DFT results

Within HSE06+D3(BJ), S on O's site near the interface of amorphous HfO2 on monolayer MoS2 (0.9 Å into the amorphous HfO2 from interface 2, at a site bonded to 3 Hf) (remark: one site in one model; shallow levels aren't counted; a nearby site is lower; a lower state of another sort isn't counted; includes a wider rearrangement of the stack; a more oxidized form may be more stable) is found to have a stable charge with the Fermi level at the VBM of monolayer MoS2 of 6 e and a stable charge with the Fermi level at the CBM of monolayer MoS2 of 0.00 e. the H interstitial near the amorphous SiO2/monolayer MoS2 interface (0.4 Å into the monolayer MoS2 from interface 2, bonded to 1 O at charge +1, bonded to 1 S at charge -1) was studied in r2SCAN+rVV10 (remark: one site in one model; shallow levels aren't counted), where its stable charge with the Fermi level at the VBM of monolayer MoS2 equals 1 e and its stable charge with the Fermi level at the CBM of monolayer MoS2 equals -1 e.